Computed values

DFT (PBEsol) gives the band of the W-O stretch of O bonded to Mo and W (mixed with the Mo-O stretch of O bonded to Mo and W; one mode per cell) at the reacting site after the step MoO2Cl2 → MoO2Cl* + Cl* on uncovered (110) face of tungsten (1.1 nm² supercell) (remark: such values missed their lab check in r2SCAN+rVV10; the product may have lower forms) a harmonic normal-mode frequency of 484 cm-1. DFT (PBEsol) gives the band of the skeletal bend at N bonded to two C and Si (mixed with the torsion of CH3 bonded to C; skeletal bend at CH2 bonded to C and N; the 3rd highest in wavenumber of 3 such; one mode per cell) at the reacting site before the step O-SiH2(NEt2)* + H2O → O-SiH2(OH)* + HNEt2 (earlier: SiH2(NEt2)2 binds at O-H and loses NEt2 as HNEt2) on amorphous InGaZnO4 surface with 6.9 OH groups per nm² (1.2 nm² supercell) (remark: such values missed their lab check in r2SCAN+rVV10; one small patch, and a learned potential made the glass) a harmonic normal-mode frequency of 293 cm-1. RPBE at r²SCAN's lattice gives Be on In's site in zinc-blende InP (F-43m) (charge -1, Td symmetry, local vibrational mode: the highest of 2, 3-fold degenerate) a harmonic vibrational frequency (64-site supercell, single k-point) of 468 cm-1. r²SCAN+rVV10 predicts that the band of the O-H stretch of hydrogen-bonded OH bonded to three Al (one mode per cell) at the reacting site after the step O-SiMe3* + Al2Me6 → O-Al2Me5* + SiMe4 (earlier: SiMe3(NMe2) binds at O-H and loses NMe2 as HNMe2) on hydroxylated α-Al2O3(0001) surface with 15.3 bridging OH groups per nm² (1.4 nm² supercell) (remark: such values missed their lab check in r2SCAN+rVV10; the product may have lower forms) has a harmonic normal-mode frequency of 3209 cm-1 and a harmonic frequency of the deuterated isotopologue (D replacing H) of 2337 cm-1. r²SCAN+rVV10 predicts that the band of the Si-H stretch of SiH bonded to three Si (2 modes per cell) beside the reacting site before the step SiH2Cl2(g) → SiHCl2* + H* (at two neighbouring top atoms (bare Si and bare Si)) on H/Si(111) (H-capped everywhere but the reacting site) (1.2 nm² supercell) has an ω_harm (intensity-weighted mean) of 2148 cm-1, an anharmonic wavenumber ν̃_anh (Morse approximation) of 2069 cm-1 and a harmonic frequency of the deuterated isotopologue (D replacing H) of 1545 cm-1. rev-vdW-DF2 predicts that the band of the symmetric Si-C stretch of CH3 bonded to Si (one mode per cell) at the reacting site after the step O-H* + SiMe3(NMe2) → O-SiMe3* + HNMe2 on Q³ α-cristobalite SiO2(101) surface (4.9 SiOH nm⁻²) (1.6 nm² supercell) (remark: such values missed their lab check in r2SCAN+rVV10; the product may have lower forms; less sure, as it couples to atoms that were held) has a harmonic normal-mode frequency of 581 cm-1. DFT (PBEsol) gives the band of the antisymmetric C-H stretch of CH3 bonded to Al (2 modes per cell) at the reacting site after the step AlMe3 → AlMe2* + Me* on uncovered (111) face of rhodium (1.0 nm² supercell) (remark: such values missed their lab check in r2SCAN+rVV10; the product may have lower forms) an ω_harm (intensity-weighted mean) of 3043 cm-1. DFT (PBEsol) predicts that the band of the Si-N stretch of NH2 bonded to Ru and Si (mixed with the motion of the slab's own bonds; one mode per cell) at the reacting site after the step Ru(dmbd)(CO)3 → Ru(dmbd)(CO)2* + CO (dmbd = 2,3-dimethylbutadiene) on β-Si3N4(0001) with 6.0 NH2 and 6.0 NH per nm² (1.5 nm² cell) (remark: such values missed their lab check in r2SCAN+rVV10; the product may have lower forms) has a harmonic normal-mode frequency of 742 cm-1. HSE06 at r²SCAN's lattice predicts that a nearest-neighbor P_N–P_N pair in gallium nitride GaN (charge +2, Cs symmetry, local vibrational mode: the 3rd highest of 4, in a phonon gap) (remark: its lab check passed, but had no case like this) has a mode frequency (harmonic) of 442 cm-1. DFT (PBEsol) gives a nearest-neighbor O_S–Ti_Mo pair in 2H-MoS2 (#194) (2H polytype, at the measured lattice, charge -2, Cs symmetry, local vibrational mode: the 3rd highest of 3, mostly of atoms other than the defect's O, in a phonon gap) (remark: its lab check passed, but had no case like this) a mode frequency (harmonic) of 255 cm-1. rev-vdW-DF2 predicts that the band of the bend of OH bonded to two Hf (mixed with the symmetric Hf-O stretch of OH bonded to two Hf; the 7th highest in wavenumber of 7 such; one mode per cell) at the reacting site after the step O-HfCl3* + H2O → O-HfCl2(OH)* + HCl (earlier: HfCl4 binds at O-H and loses Cl as HCl) on amorphous HfO2 with 6.7 OH per nm² (1.2 nm² cell) (remark: such values missed their lab check in r2SCAN+rVV10; one small patch, and a learned potential made the glass; the product may have lower forms) has a harmonic normal-mode frequency of 379 cm-1. DFT (r2SCAN) predicts that C on Ge's site next to P on Ge's site in diamond-cubic Ge (Fd-3m) (at the measured lattice, charge -1, C3v symmetry, local vibrational mode: the highest of 2, 2-fold degenerate) has a mode frequency (harmonic) of 679 cm-1, a harmonic vibrational frequency (64-site supercell, single k-point) of 689 cm-1 and an ω_harm (¹²C → ¹³C at the defect's C) of 654 cm-1. r²SCAN+rVV10 predicts that the band of the bend of CH bonded to two C, Ir and Pt (mixed with the rock of CH2 bonded to C and Ir; the 4th highest in wavenumber of 4 such; 2 modes per cell) at the reacting site after the step Pt(MeCp)Me3 → C9H15Pt* + H* (Pt(MeCp)Me3 dissociates at a C-H bond of the ring's methyl) on Ir(111) + 1/4 ML O (fcc hollows, 2×2) (1.0 nm² supercell) (remark: such values missed their lab check in r2SCAN+rVV10; the product may have lower forms) has an ω_harm (intensity-weighted mean) of 783 cm-1 and a harmonic frequency of the deuterated isotopologue (D replacing H) of 602 cm-1. rev-vdW-DF2 predicts that the band of the skeletal bend at W bonded to five F and O (mixed with the Ru-F stretch of F bonded to Ru and W; one mode per cell) at the reacting site after the step WF6 → WF5* + F* on Ru(0001), with a quarter layer of O in hcp hollows (2×2) (1.0 nm² supercell) (remark: such values missed their lab check in r2SCAN+rVV10; the product may have lower forms) has a harmonic normal-mode frequency of 341 cm-1. PBEsol at r²SCAN's lattice gives a Li_Zn center in zinc selenide ZnSe (charge -1, Td symmetry, local vibrational mode: the only one, 3-fold degenerate) a harmonic vibrational frequency (64-site supercell, single k-point) of 364 cm-1. RPBE at r²SCAN's lattice gives a nearest-neighbor N_O–V_Sc pair in cubic Sc2O3 (charge 0, C1 symmetry, local vibrational mode: the only one, mainly a stretch of O-N) (remark: its lab check passed, but had no case like this) a mode frequency (harmonic) of 1425 cm-1. DFT (PBEsol) gives the band of the S-H stretch of hydrogen-bonded SH2 bonded to Zn (the lower in wavenumber of 2 such; one mode per cell) at the reacting site after the step S-H* + SiMe3(NMe2) → S-SiMe3* + HNMe2 on one-third dissociated H2S monolayer on zinc-blende ZnS(110) (one molecule per surface Zn, fragments SH and H) (1.2 nm² supercell) (remark: the product may have lower forms) a harmonic normal-mode frequency of 1244 cm-1. rev-vdW-DF2 gives the band of the rock of CH3 bonded to N (the 2nd highest in wavenumber of 3 such; 3 modes per cell) at the reacting site after the step N-H* + Hf(NMe2)4 → N-Hf(NMe2)3* + HNMe2 on AlN(10-10), with one NH2 on each top Al and one H on each top N (0.9 nm² cell) (remark: the product may have lower forms) an ω_harm (intensity-weighted mean) of 1118 cm-1. r²SCAN+rVV10 gives the band of the O-H stretch of OH bonded to Si (one mode per cell) at the reacting site after the step O-H* + Hf(NMe2)4 → O-Hf(NMe2)3* + HNMe2 on Si0.5Ge0.5(100) in which the dimer Si carries OH and the dimer Ge carries H, alternating sides along the row (1.2 nm² supercell) (remark: one random arrangement of the alloy; the product may have lower forms) a harmonic normal-mode frequency of 3788 cm-1, an anharmonic wavenumber ν̃_anh (Morse approximation) of 3597 cm-1 and a harmonic frequency of the deuterated isotopologue (D replacing H) of 2758 cm-1. r²SCAN+rVV10 predicts that a gain peak (mostly the antisymmetric C-H stretch of CH3 bonded to N) in the infrared difference spectrum (after less before, reacting groups only, field normal to the surface, 20 cm-1 line width) of the step SiMe3(NMe2) → SiMe3* + NMe2* on bare GaAs(110) (1.4 nm² supercell) (remark: the product may have lower forms) has a harmonic normal-mode frequency of 2948 cm-1. HSE06 at r²SCAN's lattice gives a nearest-neighbor As_Si–Mg_Si pair in 4H-SiC (4H polytype, charge -1, C1 symmetry, local vibrational mode: the 2nd highest of 5, mostly of atoms other than the defect's Mg, in a phonon gap) (remark: its lab check passed, but had no case like this; the structure may be metastable in r2SCAN) a mode frequency (harmonic) of 706 cm-1.